Computed values

BaPbZr2O6 in Pmm2 (+3% biaxial strain in the (001) plane) was studied in PBE+SOC (remark: doubtful), where its harmonic mean of the directional hole effective masses equals 1.624 m_0.
Within revPBE, ordered Sn1.5Ge0.5SiN4 in Pm (remark: doubtful) is found to have a harmonic mean of the directional hole effective masses of 2.597 m_0.
ordered AlAs0.25P0.75 in P-43m was studied in PBE+D3(BJ), where its harmonic mean of the directional hole effective masses equals 0.321 m_0, its Hill-averaged shear modulus GH equals 47.11 GPa, its polycrystalline Young's modulus (Hill) equals 118.9 GPa, its elastic modulus C11 equals 125.6 GPa and its elastic modulus C12 equals 62.20 GPa.
high quartz (silica) (under biaxial strain of -1% in the (0001) plane) was studied in PBE (remark: doubtful), where its harmonic mean of the directional hole effective masses equals 2.992 m_0.
Within AM05, ordered Cd0.5Zn0.5SnO2 in P4mm (with the lattice vectors of MgSn2ZnO4) is found to have a harmonic mean of the directional hole effective masses of 0.553 m_0.
ordered Zr0.5Ti0.5O2 in P-4m2 (with the lattice vectors of GeTiO4) was studied in PBEsol, where its harmonic mean of the directional hole effective masses equals 1.179 m_0.
zirconium tetraiodide in P-43m (under biaxial strain of +1% in the (001) plane) was studied in mBJ (remark: doubtful), where its harmonic mean of the directional hole effective masses equals 1.728 m_0.
Pb5SeTe4 in R-3m was studied in LAK (remark: doubtful), where its harmonic mean of the directional hole effective masses equals 0.124 m_0.
Ba2SnZrO6 in P4/mmm was studied in PBE (remark: doubtful), where its harmonic mean of the directional hole effective masses equals 1.121 m_0.
RbO4Cl in F-43m (under biaxial strain of +2.4% in the (001) plane) was studied in mBJ (remark: doubtful), where its harmonic mean of the directional hole effective masses equals 5.715 m_0.
Within rSCAN, YScInN3 in Cmmm (remark: doubtful) is found to have a harmonic mean of the directional hole effective masses of 0.607 m_0.
Within PBEsol, BiAlO3 in R3m is found to have a harmonic mean of the directional hole effective masses of 1.401 m_0.
Within PBE, lithium iodide in P6_3/mmc (remark: doubtful) is found to have a harmonic mean of the directional hole effective masses of 0.888 m_0.
WO2F2 in Pmc21 (+1% biaxial strain in the (100) plane) was studied in rev-vdW-DF2 (remark: doubtful), where its harmonic mean of the directional hole effective masses equals 1.832 m_0.
Within PBEsol, cubic cesium antimonide (under uniaxial strain of -1.2% in the [110] direction) (remark: doubtful) is found to have a harmonic mean of the directional hole effective masses of 0.616 m_0.
Within revTPSS, ordered CuGa0.5Al0.5O2 in P-3m1 (+1% [11-20] uniaxial strain, lateral dimensions fixed) (remark: doubtful) is found to have a harmonic mean of the directional hole effective masses of 2.985 m_0.
KO3Br in R3m was studied in LDA, where its harmonic mean of the directional hole effective masses equals 0.775 m_0.
Within GLLB-SC, ordered Ba0.5Sr0.5HfO3 in P4/mmm ([110]–[001] shear strain: +1.2%) (remark: doubtful) is found to have a harmonic mean of the directional hole effective masses of 1.443 m_0.
InGaAl3P5 in Imm2 was studied in PBEsol, where its harmonic mean of the directional hole effective masses equals 0.303 m_0.
Within PBEsol, rocksalt rubidium bromide in Fm-3m (under biaxial strain of +2% in the (001) plane) is found to have a harmonic mean of the directional hole effective masses of 1.404 m_0, an energy difference ΔE with respect to the unstrained lattice of 3.153 meV atom⁻¹ and a mean in-plane stress σ∥ (positive = tensile) of 0.627 GPa.
Within PBE, Li2BiNbO6 in R-3 (under biaxial strain of +0.5% in the (0001) plane) (remark: doubtful) is found to have a harmonic mean of the directional hole effective masses of 2.266 m_0.
Within GFN1-xTB (tight binding), ordered W0.5Mo0.5S0.5Se1.5 in P3m1 (+3% (0001) biaxial strain, out-of-plane dimension fixed) (remark: doubtful: the gap is so narrow that the bands may be inverted) is found to have a harmonic mean of the directional hole effective masses of 0.773 m_0.
Within PBEsol, ordered Hf0.25Ti0.75O2 in C2/m is found to have a harmonic mean of the directional hole effective masses of 2.596 m_0.
Within mBJ, Sc2AsPO8 in I-4m2 (+0.75% biaxial strain in the (001) plane) is found to have a harmonic mean of the directional hole effective masses of 4.308 m_0.